At the r2SCAN + Landauer transport level, Co at the symmetric tilt GB in hcp Ru with boundary plane (11-21) and tilt axis [1-100] (solute in place of Ru, solute density per area 4.77 nm⁻²) (remark: this method missed its lab check on pure metals' clean boundaries; what a magnetic solute adds depends strongly on the functional; the functionals differ on the solute's moment; may not be converged) shows an impurity-induced excess boundary resistance (resistance × area) of 0.052 fΩ m², a RA of 0.448 fΩ m², a mean electron reflectivity of 41.3 % and a G/A (Landauer) of 0.9226 ×10¹⁵ S/m². According to ωB97M-V//r2SCAN+rVV10, the reaction In(NMe2)* + F* + Ga(NMe2)3(g) → In(NMe2)2* + GaF(NMe2)2(g) at a top In atom (originally bonded to 3 O and 3 F) on bixbyite-structure In2O3(111) fluorinated to 3.4 F per nm² (lateral cell area of 1.78 nm²) (remark: not checked against measurements; a state may be metastable) has a ligand-uptake reaction energy of 0.42 eV. According to HSE06 (partly with r2SCAN force constants) + T-matrix and Boltzmann transport, the O_As defect in zincblende gallium arsenide in F-43m, No. 216 (q = +1, n_def = 1 × 10²⁰ cm⁻³, no scattering by free carriers) (remark: the same calculation in r2SCAN missed its lab check on dopants that give free carriers) has a ⟨τ_ph-def⁻¹⟩ at 0.5 THz (mass difference only) of 0.0072 ns⁻¹, a ⟨τ_ph-def⁻¹⟩ at 1 THz (mass difference only) of 0.12 ns⁻¹, a ⟨τ_ph-def⁻¹⟩ at 1.5 THz (mass difference only) of 0.70 ns⁻¹, a ⟨τ_ph-def⁻¹⟩ at 2 THz (mass difference only) of 3.6 ns⁻¹, a ⟨τ_ph-def⁻¹⟩ at 3 THz (mass difference only) of 20 ns⁻¹ and a ⟨τ_ph-def⁻¹⟩ at 4 THz (mass difference only) of 6.6 ns⁻¹. At the PBEsol with spin–orbit coupling + Landauer transport level, the Σ55 (756)[11-2] symmetric tilt grain boundary in bcc Ta (remark: the same calculation in r2SCAN missed its lab check) shows a RA of 0.571 fΩ m², a mean electron reflectivity of 50.1 % and a G/A (Landauer) of 0.8773 ×10¹⁵ S/m². According to ωB97M-V/C-PCM//B3LYP-D4, the cleavage of the Si–C bond in Si(OH)3-CH2CH2SiH3 (model cluster for SiC or SiCO) by aqueous OH⁻ (microsolvated by 3 extra waters, 1 mol/L etchant, associative route) (remark: this method missed its lab check) has an effective activation Gibbs energy at 25 °C (maximum rise above the lowest preceding minimum, reactants included) of 135.7 kJ/mol and a log10 of the reaction rate per bond in 1/s from the Eyring equation at 25 °C with 1 M etchant of -11.0. At the optB88-vdW//rev-vdW-DF2 level, the reaction ZrI2* → ZrI* + I* on Si-terminated ZrSi2(021) (axes c < a < b) (remark: this method puts whole depositions too far uphill) shows a surface reaction energy ΔE, each adsorbate in its own cell of 0.06 eV. According to harmonic transition-state theory on rev-vdW-DF2, the reaction C2H2* → 2 CH* on Rh(111) precovered with 3.0 CHC per nm² (1.01 nm² cell) (remark: this method missed its lab check on clean surfaces' barriers) has a log₁₀ of the forward rate constant k_f (s⁻¹) at 200 °C of 3.9, a log₁₀ of the forward rate constant k_f (s⁻¹) at 300 °C of 5.5, a log₁₀ of the forward rate constant k_f (s⁻¹) at 400 °C of 6.6 and a 300 °C reverse rate constant per site at unit coverages, log10(k/s⁻¹) of 2.4. At the r2SCAN with spin–orbit coupling level, PtCu3 in Pm-3m, No. 221 (remark: not checked against measurements) shows an electron-phonon coupling strength λ of 0.192, an electron–phonon transport coupling parameter of 0.204 and an ω_log of 14.0 meV. At the HSE06 on r2SCAN geometries level, an O atom (bonded to 2 In and 2 Zn; 3.44 Å from the defect) at interstitial H (charge -1; as a hydroxyl; nearest metals Zn at 2.3 Å, Ga at 2.4 Å, Zn at 2.7 Å, In at 2.8 Å and Ga at 2.8 Å) in amorphous multicomponent oxide with In, Ga and Zn cations in a mole ratio of 3:1:2 (remark: such values missed their lab check; a learned potential made the glass; it may ionize in a larger cell; metals trap two of the electrons, and in HSE06 such forms are almost never as stable as charge +1; includes a lasting rearrangement of the glass) shows a ¹⁷O NMR quadrupolar coupling parameter C_Q of -2.23 MHz. At the HSE06 on r2SCAN geometries level, an O atom (neighbours Ga at 1.96 Å (which has 5 O), Zn at 2.00 Å (4 O), In at 2.08 Å (4 O); 2.62 Å from the defect) at an O vacancy holding one H (charge +1; as H on metal; the missing O was bonded to 1 Ga and 2 Zn; nearest metals Ga at 1.5 Å, Zn at 2.0 Å, Zn at 2.6 Å, Ga at 2.9 Å and Ga at 2.9 Å) in amorphous InGaZnO4 generated with a cooling rate of 3 K/ps (remark: such values missed their lab check; a learned potential made the glass; includes a lasting rearrangement of the glass; the sign means little, as η is near 1) shows a ¹⁷O NMR quadrupolar coupling parameter C_Q of 4.63 MHz and an asymmetry η_Q of the quadrupole coupling tensor of 0.95. At the r2SCAN-D4//PBE0-D3(BJ) level, the gas-phase reaction Ni(MeCp)2 + H2O → Ni(MeCp)(OH) + MeCpH (remark: not checked against measurements; the saddle lies below the separated products; the barrier from the reactants' complex may be much higher) shows a ΔH‡ (298 K), one step, relative to separated reactants of 85.7 kJ/mol. According to LAK, an O vacancy in a stack of orthorhombic Hf0.5Zr0.5O2 between W(001) electrodes with 6.0 more O per nm² (orthorhombic Hf0.5Zr0.5O2 side of interface 2, 8.9 Å from the outer electrode plane, site with 2 Hf and 1 Zr nearest neighbors, sheet density 7.5×10¹³ cm⁻²) (remark: one site in one model; includes a wider rearrangement of the stack; not checked against measurements) has a defect formation energy for electrons exchanged with the electrode Fermi level, with respect to O2 molecules of 5.72 eV, a ΔE_scav for O from this site to an interstitial position in the bulk-like part of the electrode (< 0 favourable) of 6.02 eV and an energy change on moving this site's O atom to the closer interface (negative if energetically favorable) of 2.82 eV. At the r2SCAN+rVV10 level, initially clean cubic TaN(100) after adsorption of 20.8 Cl atoms per nm² (lateral cell area of 0.77 nm²) (remark: a rebuilt layer, which a real surface needn't reach; r2SCAN+rVV10's magnetism here may be an artefact; the slab may be too thin; the starting surface has a lower form) shows a mean Bader charge before the modification, lifted surface Ta bonded to 1 Cl of the added atoms of 1.65 e, an average Bader charge after modification on lifted surface Ta bonded to 1 added Cl of 2.21 e, a mean d(Ta–N) of intact back bonds before modification (lifted surface Ta bearing 1 added Cl) of 2.233 Å and an average length of the intact Ta–N back bonds after surface modification (lifted surface Ta bonded to 1 added Cl) of 2.209 Å. At the r2SCAN+rVV10 level, the etch step *TiF2 + *O + HF(g) + HF(g) → *TiF2-F + *O-H + HF(g) (HF splitting its H-F bond over TiF2 and O, with a second HF as the proton's relay) on TiO2(110) (rutile, fluorinated, terminal F: 5.2 nm⁻², bridging F: 5.2 nm⁻²) (site with one Ti having initial d(Ti–O) = 1.86, 1.90, 1.90, 2.02 Å and d(Ti–F) = 1.97, 1.97 Å, cell area 1.15 nm²) (remark: not checked against measurements; sensitive to the slab's thickness; the surface is metastable, as it has a lower form) shows an activation energy from the adsorbed state of 1.05 eV, an energy of the TS referenced to the separated reactants of 0.36 eV and a backward barrier from the adsorbed product state of 0.35 eV. According to PBEsol ΔSCF on r2SCAN+rVV10 geometries, a surface Al atom (bonded to 5 O, and to N of the adsorbate; 1.8 Å below the adsorbate-free surface's top heavy atom) beside intact adsorbed HNEt2 on a-Al2O3 functionalized with OH at 7.2 groups/nm² (adsorbed at a surface density of 0.90 × 10¹⁴ per cm²) (remark: one small patch, and a learned potential made the glass; the surface is metastable, as it has a lower form) has an aluminum 2p3/2 core-electron binding energy shift (ΔCEBE) from the same level in the substrate of 0.55 eV. According to scalar-relativistic Hartree-Fock, a neutral B atom interacting with a neutral C atom in vacuum (lowest-lying state found, measured from the free-atom dissociation limit) (remark: not checked against measurements) has a pair interaction energy at an interatomic distance of 1.2 Å of -1.607 eV.